Calculated properties

formula & symmetry & functional & result \\
\hline
MoO2-type technetium dioxide & - & r2SCAN & Tc root mean square displacement (1D RMSD) at 0 K 0.029 Å; O root mean square displacement (1D RMSD) at 0 K 0.052 Å \\
ScNiGa2 & Cmcm & r2SCAN & Sc root mean square displacement (1D RMSD) at 0 K 0.046 Å; Ni root mean square displacement (1D RMSD) at 0 K 0.042 Å; Ga root mean square displacement (1D RMSD) at 0 K 0.041 Å \\
Al$_6$C$_3$N$_2$ & R$\bar{3}$m & r2SCAN & Al root mean square displacement (1D RMSD) at 0 K 0.044 Å; C root mean square displacement (1D RMSD) at 0 K 0.050 Å; N root mean square displacement (1D RMSD) at 0 K 0.051 Å \\
NiPt(BO$_3$)$_2$ & R$\bar{3}$ & r2SCAN+U & Ni root mean square displacement (1D RMSD) at 0 K 0.038 Å; Pt root mean square displacement (1D RMSD) at 0 K 0.024 Å; B root mean square displacement (1D RMSD) at 0 K 0.049 Å; O root mean square displacement (1D RMSD) at 0 K 0.050 Å \\
Ca$_2$LaNbO$_6$ & R3 & r2SCAN & Ca root mean square displacement (1D RMSD) at 0 K 0.047 Å; La root mean square displacement (1D RMSD) at 0 K 0.036 Å; Nb root mean square displacement (1D RMSD) at 0 K 0.033 Å; O root mean square displacement (1D RMSD) at 0 K 0.059 Å \\
NiAs2O4 & P42/mbc & r2SCAN+U & Ni root mean square displacement (1D RMSD) at 0 K 0.040 Å; As root mean square displacement (1D RMSD) at 0 K 0.039 Å; O root mean square displacement (1D RMSD) at 0 K 0.059 Å \\
TaGe & P2$_1$3 & r2SCAN & Ta root mean square displacement (1D RMSD) at 0 K 0.028 Å; Ge root mean square displacement (1D RMSD) at 0 K 0.037 Å \\
Sr4RhO6 & R-3c & r2SCAN & Sr root mean square displacement (1D RMSD) at 0 K 0.039 Å; Rh root mean square displacement (1D RMSD) at 0 K 0.030 Å; O root mean square displacement (1D RMSD) at 0 K 0.058 Å \\
Ba$_3$LaRhO$_6$ & R$\bar{3}$c & r2SCAN & Ba root mean square displacement (1D RMSD) at 0 K 0.036 Å; La root mean square displacement (1D RMSD) at 0 K 0.032 Å; Rh root mean square displacement (1D RMSD) at 0 K 0.031 Å; O root mean square displacement (1D RMSD) at 0 K 0.060 Å \\
MgSiTeO$_6$ & P$\bar{3}$1c & r2SCAN & Mg root mean square displacement (1D RMSD) at 0 K 0.053 Å; Si root mean square displacement (1D RMSD) at 0 K 0.040 Å; Te root mean square displacement (1D RMSD) at 0 K 0.028 Å; O root mean square displacement (1D RMSD) at 0 K 0.050 Å \\
Sr3PtO6 & R-3 & r2SCAN & Sr root mean square displacement (1D RMSD) at 0 K 0.040 Å; Pt root mean square displacement (1D RMSD) at 0 K 0.027 Å; O root mean square displacement (1D RMSD) at 0 K 0.059 Å \\
MgGaAlO$_4$ & P4$_1$22 & r2SCAN & Mg root mean square displacement (1D RMSD) at 0 K 0.047 Å; Ga root mean square displacement (1D RMSD) at 0 K 0.035 Å; Al root mean square displacement (1D RMSD) at 0 K 0.041 Å; O root mean square displacement (1D RMSD) at 0 K 0.050 Å \\
Li$_2$PdO$_2$ & Immm & r2SCAN & Li root mean square displacement (1D RMSD) at 0 K 0.082 Å; Pd root mean square displacement (1D RMSD) at 0 K 0.034 Å; O root mean square displacement (1D RMSD) at 0 K 0.054 Å \\
CsCd4P3 & P4/mmm & r2SCAN+rVV10 & Cs root mean square displacement (1D RMSD) at 0 K 0.051 Å; Cd root mean square displacement (1D RMSD) at 0 K 0.046 Å; P root mean square displacement (1D RMSD) at 0 K 0.055 Å \\
Sr$_3$Ga$_3$Ge$_2$SbO$_{14}$ & P321 & r2SCAN & Sr root mean square displacement (1D RMSD) at 0 K 0.041 Å; Ga root mean square displacement (1D RMSD) at 0 K 0.038 Å; Ge root mean square displacement (1D RMSD) at 0 K 0.036 Å; Sb root mean square displacement (1D RMSD) at 0 K 0.030 Å; O root mean square displacement (1D RMSD) at 0 K 0.059 Å \\
MgAsS$_3$ & C2/m & r2SCAN+rVV10 & Mg root mean square displacement (1D RMSD) at 0 K 0.062 Å; As root mean square displacement (1D RMSD) at 0 K 0.040 Å; S root mean square displacement (1D RMSD) at 0 K 0.054 Å \\